Calculated properties

According to vdW-DF-cx, ScBiCu₂Se₄ in Amm2 has an E_form of -0.52 eV/atom.
At the r²SCAN level, TbPdC2 in Amm2 shows an E_form of -0.34 eV/atom.
According to PBEsol+D3, Zn₃SrBa₃F₁₄ in P31m (remark: doubtful: it includes the strain energy of another functional's geometry) has an E_form of -3.54 eV/atom.
According to r²SCAN, Sn₃Pd₂ in P6₃/mmc has an E_form of -0.41 eV/atom.